Simulation summary

RPBE//rev-vdW-DF2 predicts that the elementary step CH$_3$CH* → CH$_2$CH* + H* at the Al/Ru-terminated (110) surface of RuAl has a forward barrier E$_a$,fwd, referenced to the adsorbed reactant of 0.14 eV. DD-PBE0 on HSE06 geometries gives tungsten at an interstitial site in zinc-blende Si$_{0.5}$Ge$_{0.5}$ (an ordered alloy, charge +1, spin 1/2, about C3v symmetry, nucleus: Si with 4 Ge at 2.40 to 2.43 Å and 1 W at 2.52 Å, 2.52 Å from the atom with the most spin) (remark: sensitive to the k-mesh) an atomic spin population (Voronoi partitioning) of 0.024 electrons. r2SCAN predicts that an In atom (bonded to 5 O; 3.48 Å from the defect) at an O vacancy holding one H (charge -1; as H on metal; the missing O was bonded to 3 In; nearest metals In at 1.8 Å, In at 2.1 Å, In at 2.7 Å, In at 3.5 Å and In at 3.6 Å) in amorphous In-Zn oxide (In:Zn = 2:1) (remark: not checked against measurements; a learned potential made the glass; it may ionize in a larger cell; metals trap two of the electrons, and in HSE06 such forms are almost never as stable as charge +1; without the cell's charged background, about 0.2 eV higher per unit of positive charge; with the core hole its sign may differ) has an initial-state In 1s core-level binding energy shift relative to the In average in the defect-free film of -0.11 eV and an initial-state In 1s core-level shift (CLS) from the same atom's binding energy in the pristine structure of 0.00 eV. rev-vdW-DF2 gives SiCl$_3$F* ⟶ SiCl$_2$F* + Cl* on the Si-terminated ZrSi$_2$(021) surface (c < a < b) (remark: this method missed its lab check; DFT didn't follow the whole path) a forward barrier E$_a$,fwd, referenced to the adsorbed reactant of 0.24 eV and an apparent activation energy relative to the gas-phase reactant of -0.11 eV. r2SCAN gives manganese hopping between interstitial positions in cubic Sc$_2$O$_3$ (path: the lowest for long-range travel, charge +3) (remark: a rival form or path lies close; the supercell may bias an open shell's anisotropy; not checked against measurements) a lowest eigenvalue of the saddle-point elastic dipole tensor relative to the orientation-averaged ground state (positive for lattice expansion) of -3.5 eV, an intermediate principal value of the saddle-point elastic dipole tensor relative to the orientation-averaged ground state (positive = expansive) of 4.2 eV and a largest principal value of the saddle-point elastic dipole tensor relative to the orientationally averaged ground-state dipole tensor (positive for lattice expansion) of 17.3 eV. r²SCAN with semicore states gives an In atom (bonded to 6 O at 2.06 to 2.42 Å) in amorphous indium-zinc oxide (1:2 In:Zn) (defect-free, melt-quenched sample 7) (remark: such values missed their lab check, which had only other elements; a learned potential made the glass) a ¹¹⁵In quadrupolar coupling constant C_Q of -224 MHz. HSE06 predicts that interstitial O near a-SiO$_2$ on a-InGaZnO$_4$, model 2 (6.3 Å into the amorphous InGaZnO4 from interface 2, bonded to 1 Ga + 1 In + 1 Zn at charge +2, bonded to 1 Ga + 1 In + 1 Zn at charge -2) (remark: one site in one model; this method missed its lab check) has an isotropic part of the 17O hyperfine tensor at the atom with the largest spin, charge state +1 of -51.5 MHz. RPBE predicts that an isolated Al adatom on W(110) under 3% biaxial tensile strain (remark: not checked against measurements) has a lowest-barrier direction's hop activation energy of 0.548 eV. rev-vdW-DF2//r²SCAN+rVV10 predicts that SiMe3(NMe2) adsorbed on graphite(0001) (coverage 0.77 per nm², intact) (remark: not checked against measurements) has an adsorption energy (negative if bound) of -0.56 eV. DD-RSH-CAM gives Na on Sc's site in ScAl7N8 (space group Cm) (an ordered alloy) (remark: a further charge may be stable) a most positive stable charge state of 4 e and a lowest stable charge state of -2 e. RPBE//r²SCAN+rVV10 predicts that the etch step *GaBr2 + HBr(g) → *GaBr2-Br + H (on 1 O) (HBr splitting its H-Br bond; once the site has reacted with 2 HBr) on unpassivated β-Ga$_2$O$_3$ (010) surface (A$_{cell}$ = 1.37 nm²) (remark: not checked against measurements; the surface is metastable, as it has a lower form) has an E$_{ads}$ = E(surface + reactant) − E(surface) − E(reactant) of 0.13 eV. transition-state theory with Eckart tunneling on ωB97M-V//ωB97X-D3(BJ) gives the gas-phase ligand exchange SiH(N(CH3)2)3 + Al(CH3)3 → SiH(CH3)(N(CH3)2)2 + Al(N(CH3)2)(CH3)2 (remark: not checked against measurements; a lower saddle may exist) a log10 of the per-collision reaction probability at 100 °C in the high-pressure limit of -12.0, a log10 of the per-collision reaction probability at 200 °C in the high-pressure limit of -11.0, a log10 of the per-collision reaction probability at 300 °C in the high-pressure limit of -10.3 and a log10 of the per-collision reaction probability at 400 °C in the high-pressure limit of -9.7. rev-vdW-DF2 predicts that AlH3(N(CH3)3) adsorbed on Al-terminated γ-TiAl(110) precovered with 8.8 Cl per nm² (slab cell with a surface area of 1.37 nm²) (remark: the surface itself rearranges; the layer rearranges into a lower form than its reference; an adsorbed state may be short-lived; it may split as it lands; the layer has a lower arrangement that the search missed; the search may have missed a lower arrangement of the layer; may include a further rebuilding of the surface; the layer is metastable) has a net charge of the adsorbed species by Bader analysis of -0.14 e, a ΔΦ (after minus before adsorption) of -1.06 eV and a harmonic ν$_{max}$ of the adsorbate of 3067 1/cm. r2SCAN gives an O atom (neighbours Ga at 1.80 Å (which has 4 O), Ga at 1.97 Å (5 O), Zn at 2.03 Å (4 O), Zn at 2.49 Å (5 O); 2.17 Å from the defect) at an O vacancy (charge +2; the missing O was bonded to 2 Ga and 2 Zn; nearest metals Ga at 2.1 Å, Zn at 2.2 Å, Zn at 2.5 Å, Ga at 2.6 Å and Ga at 3.4 Å) in amorphous phase of In-Ga-Zn-O with 1:2:1 cation stoichiometry (remark: not checked against measurements; a learned potential made the glass; without the cell's charged background, about 0.2 eV higher per unit of positive charge; with the core hole its sign may differ) an initial-state O 1s core-level binding energy shift relative to the O average in the defect-free film of 0.54 eV and an initial-state O 1s core-level shift (CLS) from the same atom's binding energy in the pristine structure of 0.87 eV. HSE06 predicts that a fluorine substitutional on oxygen neighboring the oxygen vacancy in zircon (ZrSiO$_4$) (charge 0, spin 1/2, about Cs symmetry, nucleus: O with 1 Si at 1.63 Å and 2 Zr at 2.14 to 2.29 Å, 5.11 Å from the atom with the most spin) (remark: this charge is never the stable one) has a ¹⁷O Fermi contact term of -9.10 MHz, an electron–nuclear dipolar coupling constant T for ¹⁷O (A∥ = A$_{iso}$ + 2T) of -1.04 MHz, a quadrupolar coupling constant χ of oxygen-17 of -2.88 MHz, an asymmetry parameter η of 0.79, an atomic spin population (Voronoi partitioning) of 0.007 electrons and a N$_s$↑ − N$_s$↓ in the atom's PAW sphere of 0.001 electrons. HSE06 on r²SCAN geometries predicts that an O atom (neighbours Ga at 1.81 Å (which has 4 O), Zn at 1.93 Å (3 O), Zn at 1.96 Å (4 O); 2.93 Å from the defect) at an O vacancy (charge +1; the missing O was bonded to 1 Ga and 3 Zn; nearest metals Ga at 1.7 Å, Zn at 2.0 Å, Zn at 2.6 Å, Zn at 2.8 Å and Ga at 3.2 Å) in amorphous Ga-Zn oxide (Ga:Zn = 1:5) (remark: a learned potential made the glass; this form is never the stable one in HSE06) has a N$_s$↑ − N$_s$↓ in the atom's PAW sphere of 0.003 electrons and a p-orbital spin population in the atom's PAW sphere of 0.037 electrons. HISS gives low-density amorphous InGaZnO$_4$ (mass density 5.53 g/cm³) containing an H_i defect (realization no. 6 of the 168-atom cell, electron chemical potential at the CBM, atomic reference ½H$_2$) (remark: a learned potential made the glass; not checked against measurements) a min. E$_f$ over sites (charge state +1) of -0.60 eV. r²SCAN+rVV10 predicts that the band of the antisymmetric N-H stretch of weakly hydrogen-bonded NH2 bonded to Hf and Si (one mode per cell) at the reacting site before the step N-Hf(NH2)(NEtMe)2* + NH3 → N-Hf(NH2)2(NEtMe)* + HNEtMe (earlier: Hf(NEtMe)4 binds at N-H and loses NEtMe as HNEtMe, then NH3 replaces the grafted group's NEtMe with NH2, releasing HNEtMe) on β-Si3N4(0001) with 6.0 NH2 and 6.0 NH per nm² (1.5 nm² cell) (remark: such values missed their lab check in r2SCAN+rVV10) has a harmonic frequency of 3533 1/cm and a harmonic frequency ω of the deuterated analog (D for H) of 2599 1/cm. r2SCAN predicts that the metal atom (of those within 4 Å) whose 1s level changes most at an O vacancy (charge +2) in amorphous phase of In-Ga-Zn-O with 1:1:2 cation stoichiometry (remark: such values missed their lab check; a learned potential made the glass; some sites aren't minima in HSE06; most sites include a lasting rearrangement of the glass) has an average magnitude of C_Q(⁷¹Ga) over 6 such Ga sites of 35.9 MHz, a minimum absolute ⁷¹Ga quadrupolar coupling constant C_Q among 6 sites where that atom is Ga of 24.8 MHz, an absolute ⁷¹Ga C_Q (highest of 6 sites where that metal is Ga) of 61.9 MHz and a 1σ variability of the ⁷¹Ga QCC magnitude (C_Q) among 6 Ga sites of 13.8 MHz. PBEsol ΔSCF on r²SCAN+rVV10 geometries predicts that a surface Hf atom (bonded to 6 O, and to F of the adsorbate; 3.7 Å below the adsorbate-free surface's top heavy atom) beside intact adsorbed SiF4 on amorphous HfO2 with 6.7 F per nm² (coverage 0.84 per nm²) (remark: its lab check passed, but had no case like this; one small patch, and a learned potential made the glass; the surface is metastable, as it has a lower form; a bond of the surface opens; less sure for a transition metal in a compound) has a ΔBE(Hf 4f7/2) vs. the substrate peak of 0.37 eV. r2SCAN gives a Ga atom (bonded to 4 O; 3.30 Å from the defect) at an O vacancy (charge 0; the missing O was bonded to 1 Ga and 3 Zn; nearest metals Zn at 1.7 Å, Zn at 1.8 Å, Zn at 1.9 Å, Ga at 3.0 Å and Zn at 3.2 Å) in amorphous gallium-zinc oxide (1:2 Ga:Zn) (remark: such values missed their lab check; a learned potential made the glass; includes a lasting rearrangement of the glass) a ⁷¹Ga quadrupole coupling constant (C_Q) of -9.7 MHz and an electric field gradient asymmetry parameter of 0.87. RPBE predicts that one Ti adatom on the Ag(111) surface biaxially compressed by 3% (remark: the same calculation in r2SCAN+rVV10 missed its lab check on metal adatoms) has an atomic adsorption energy with respect to the isolated atom (negative means binding) of -2.055 eV. HISS predicts that the phosphorus vacancy in zinc-blende GaP (net magnetization 1 μB (q = +2), 0 μB (q = +1)) (remark: one charge is never the lowest (negative U); other motions may carry the capture; such barriers missed their lab check, and real ones can be far lower) has a Marcus barrier height for electron trapping at the defect with charge +2 of 0.88 eV. LAK with a full core hole on r²SCAN geometries predicts that the O atom (of those within 4 Å) whose 1s level changes most at an O vacancy (charge 0) in amorphous In-Ga oxide (In:Ga = 2:1) (remark: such values missed their lab check; a learned potential made the glass; some sites may ionize in a larger cell; some sites aren't minima in HSE06; some sites include a lasting rearrangement of the glass) has a shift in the O K-edge absorption threshold from that of the same atom with no defect, average of 29 sites of -0.22 eV, an O K-edge absorption onset shift relative to the same atom without the defect, minimum over 29 sites of -0.86 eV, a maximum signed shift among 29 sites of the O K-edge NEXAFS onset from that of the same atom in the defect-free cell of 0.60 eV, a 1σ scatter of the energy shift of the O K-edge XAS onset over 29 sites of 0.39 eV, an O K-edge onset shift relative to the same atom without the defect, averaged over the 4 sites bonded to 2 In and 1 Ga of -0.45 eV and an O K-edge onset shift relative to the same atom without the defect, averaged over the 6 sites bonded to 2 In and 2 Ga of -0.13 eV. HSE06 predicts that Li on Al's site next to S on N's site in wurtzite AlN (space group P63mc) (charge 0, spin 1/2, about Cs symmetry, nucleus: Al with 4 N at 1.89 to 1.90 Å, 2.82 Å from the atom with the most spin) has an e²qQ/h of ²⁷Al of 1.56 MHz, an asymmetry parameter η of 0.15, an atomic spin population (Voronoi partitioning) of -0.003 electrons, a N$_s$↑ − N$_s$↓ in the atom's PAW sphere of 0.001 electrons, a p-orbital spin population in the atom's PAW sphere of -0.002 electrons and a d-projected spin magnetization within the atom's PAW sphere of -0.001 electrons. DD-r²SCAN gives a cobalt substitutional on aluminum in alpha-Al$_2$O$_3$ (overall spin moment 0 μB when the defect charge is 0, 1 μB when it is -1, metastable arrangement when it is -1) (remark: a lower electronic state was found; a real capture probably passes through an excited state; such barriers missed their lab check, and real ones can be far lower) a Marcus barrier height for electron trapping at the defect with charge 0 of 2.45 eV, a classical h⁺ capture barrier (CCD curve crossing, q$_{initial}$ = -1) of 1.22 eV and a hole capture barrier from Marcus theory (initial charge state -1) of 1.06 eV. r2SCAN predicts that monoclinic P21/c HfO$_2$ co-doped with La (3.12%) and P (3.12%) on the cation sublattice (unstressed, disorder represented by a single Hf$_{30}$LaPO$_{64}$ quasirandom cell) (remark: not checked against measurements) has a mean optical dielectric constant of 4.44. PBEsol ΔSCF on r²SCAN+rVV10 geometries gives a C atom (bonded to 2 O and C) of intact adsorbed EtCOOH on Ir(111)-(2×2) with 0.25 ML of O in fcc sites (surface coverage 0.98 nm⁻²) (remark: its lab check passed, but had no case like this; at best metastable, as a reacted form is lower) a C 1s core-level binding energy relative to E$_F$ (calibrated against one experimental peak) of 287.54 eV. transition-state theory with Eckart tunneling on ωB97M-V//ωB97X-D3(BJ) predicts that the protonolysis reaction WBr3Cl2(g) + HCl(g) → WBr2Cl3(g) + HBr(g) (remark: this method missed its lab check on rates; strong spin-orbit coupling is left out) has a log10 of the per-collision reaction probability at 100 °C in the high-pressure limit of -6.9, a log10 of the per-collision reaction probability at 200 °C in the high-pressure limit of -6.4, a log10 of the per-collision reaction probability at 300 °C in the high-pressure limit of -6.1 and a log10 of the per-collision reaction probability at 400 °C in the high-pressure limit of -5.8. transition-state theory with Eckart tunneling on ωB97M-V//ωB97X-D3(BJ) predicts that the protolytic elimination of CH$_4$ from SiCl(CH$_3$)$_3$ + CH$_3$CH$_2$OH to form SiCl(CH$_3$)$_2$(OCH$_2$CH$_3$) in the gas phase (remark: this method missed its lab check on rates) has a log10 of the per-collision reaction probability at 100 °C in the high-pressure limit of -27.0, a log10 of the per-collision reaction probability at 200 °C in the high-pressure limit of -22.6, a log10 of the per-collision reaction probability at 300 °C in the high-pressure limit of -19.7 and a log10 of the per-collision reaction probability at 400 °C in the high-pressure limit of -17.6. PBEsol gives Ni (space group #225) ((111)[$\bar{1}$$\bar{1}$2] shear loading, all other σ$_{ij}$ = 0) a small-strain shear modulus of 84 GPa. r²SCAN molecular dynamics predicts that one impact of a neutral 35 eV Ar atom on p(2×2)-reconstructed clean Si(100) with buckled dimers (perpendicular impact 0.1 Å from the middle of the biggest gap between the top atoms, trajectory 2.00 Å from Si 1.4 Å under the top and 0.10 Å from Si 2.7 Å under the top, substrate T = 0 K) (remark: the slab is thin for this impact; one trajectory, not a mean) has a total kinetic energy of the atoms remaining at the end of the 702 fs trajectory of 2.35 eV, a ΔE$_{pot}$(t$_{end}$ = 702 fs) of 10.10 eV and an energy transferred to the surrounding solid, modelled by damping, over the full 702 fs trajectory of 11.89 eV.